{"formula": "tetragonal PbTiO3", "sg": "P4mm", "case": "Ce_Ti", "xc": "G₀W₀@r²SCAN + r²SCAN relaxation energies", "remark": "a charge may not be stable; less sure for a partly filled d or f shell; the host's gap is unsure; not converged with the cell's size; not checked against measurements", "ε(0/−) − E_v [eV]": 2.82}
{"formula": "substitutional As on the W site in freestanding 2H-WSe2 monolayer", "xc": "HSE06", "remark": "a charge is only barely stable; such values missed their lab check", "ε(+/0) − E_v [eV]": 0.13, "E_c − ε(+/0) [eV]": 1.95, "(+1/0) charge transition level relative to the vacuum level [eV]": -5.34}